Calculated properties

I on Sb's site in zinc-blende InSb (space group F-43m) (with the pure elements as reservoirs) was studied in r2SCAN+rVV10 with HSE06 band edges (remark: an unsure finite-size correction; not checked against measurements), where its defect formation enthalpy with the Fermi energy at midgap equals 0.08 eV and its equilibrium charge state for a mid-gap Fermi level equals 2 e.
Er on Zn's site in MgZn7Se8 (space group F-43m) (an ordered alloy, on the 4b site with 4 Se neighbours at a mean 2.47 Å, with the pure elements as reservoirs) was studied in rev-vdW-DF2 with HSE06 band edges (remark: the guest's 4f shell is frozen; not checked against measurements), where its defect formation enthalpy with the Fermi energy at midgap equals -1.58 eV and its equilibrium charge state for a mid-gap Fermi level equals 1 e.
The point defect Ag_i in cubic ordered ZnSe0.25S0.75 (space group P-43m, cubic) (ordered alloy, chemical potentials referenced to the elemental phases) was studied in r2SCAN with HSE06 band edges (remark: a lower state may be missing; not checked against measurements), where its defect formation enthalpy with the Fermi energy at midgap equals 2.01 eV and its equilibrium charge state for a mid-gap Fermi level equals 1 e.
The point defect Ce_Zr in zircon-type ZrSiO4 (using elemental reference phases for the atomic chemical potentials) was studied in rev-vdW-DF2 with HSE06 band edges (remark: not checked against measurements), where its defect formation enthalpy with the Fermi energy at midgap equals 1.02 eV and its equilibrium charge state for a mid-gap Fermi level equals 0.00 e.
The point defect Y_Al in cubic ordered Ga0.25Al0.75P (space group P-43m, cubic) (ordered alloy, chemical potentials referenced to the elemental phases) was studied in HSE06 hybrid DFT (remark: a hybrid suits this metal reservoir poorly; not checked against measurements), where its defect formation enthalpy with the Fermi energy at midgap equals 0.10 eV, its equilibrium charge state for a mid-gap Fermi level equals 0.00 e and its formation energy (charge 0, Fermi level at VBM) equals 0.10 eV.
The point defect Ag_i in cubic ordered AlSb0.125As0.875 (space group F-43m, cubic) (ordered alloy, chemical potentials referenced to the elemental phases) was studied in rev-vdW-DF2 with HSE06 band edges (remark: a lower state may be missing; not checked against measurements), where its defect formation enthalpy with the Fermi energy at midgap equals 1.64 eV and its equilibrium charge state for a mid-gap Fermi level equals 1 e.
Within rev-vdW-DF2 with HSE06 band edges, the point defect F_i in monoclinic BiSbTe3 (space group P2/m, monoclinic) (ordered alloy, chemical potentials referenced to the elemental phases) (remark: an unsure finite-size correction; a lower state may be missing; not checked against measurements) is found to have a defect formation enthalpy with the Fermi energy at midgap of -2.29 eV and an equilibrium charge state for a mid-gap Fermi level of -1 e.
The point defect W_Mg in cubic ordered Mg0.75Cd0.25Te (space group P-43m, cubic) (ordered alloy, chemical potentials referenced to the elemental phases) was studied in HSE06 hybrid DFT (remark: a hybrid suits this metal reservoir poorly; not checked against measurements), where its defect formation enthalpy with the Fermi energy at midgap equals 5.32 eV, its equilibrium charge state for a mid-gap Fermi level equals 1 e, its formation energy (charge +2, Fermi level at VBM) equals 3.06 eV, its formation energy (charge +1, Fermi level at VBM) equals 3.95 eV, its formation energy (charge 0, Fermi level at VBM) equals 5.50 eV and its formation energy (charge -1, Fermi level at VBM) equals 7.98 eV.